We ran r2SCAN+rVV10 on monolayer CuBiP2S6 with a CuInP2S6-type structure (coherent reversal path at constant lattice) (remark: not checked against measurements) and found that its Eb for polarization reversal is 186.65 meV per 10-atom cell.